{"formula": "AlB2-type hafnium diboride", "case": "(112̄0) face, d_slab = 6.3 Å", "xc": "LDA", "remark": "doubtful: it includes the strain energy of another functional's geometry", "surface energy [J/m2]": 4.3}
{"formula": "CaNi₂Ga", "sg": "No. 194", "case": "(101̄0) face, d_slab = 10.6 Å", "xc": "MACE-MPA-0 (machine-learned potential)", "surface energy [J/m2]": 1.4}
{"formula": "Ag₂CuAl₂", "sg": "No. 44", "case": "(010) face, d_slab = 3.8 Å", "xc": "r2SCAN+SOC", "remark": "doubtful: it includes the strain energy of another functional's geometry", "surface energy [J/m2]": 1.3}
{"formula": "TiMoVO₆", "sg": "No. 102", "case": "(100) face, d_slab = 4.7 Å", "xc": "MACE-MPA-0 (machine-learned potential)", "surface energy [J/m2]": 0.8}
{"formula": "Sc₆MoAs₂", "sg": "No. 189", "case": "(101̄0) face, d_slab = 18.8 Å", "xc": "r2SCAN", "surface energy [J/m2]": 1.0}
{"formula": "RuRh₄Al₅", "sg": "No. 123", "case": "(110) face, d_slab = 6.3 Å", "xc": "PET-MAD-S 1.6 (machine-learned potential)", "surface energy [J/m2]": 2.2}
{"formula": "calcium nitride hydride", "sg": "No. 166", "case": "(112̄0) face, d_slab = 7.1 Å", "xc": "HISS", "remark": "doubtful: it includes the strain energy of another functional's geometry", "surface energy [J/m2]": 1.3}
{"formula": "delafossite AgInO2", "sg": "R-3m", "case": "(10-10) surface, 5.7 Å film", "xc": "PBEsol", "surface energy [J/m2]": 1.2}